Computed values

We ran r²SCAN on a HfCu$_{2}$(11-22) slab (space group P6/mmm, No. 191) and found that its work function is 3.97 eV.

We ran r²SCAN+rVV10 on the (100) surface of PtTe5 (space group P2/m) and found that its work function is 4.94 eV.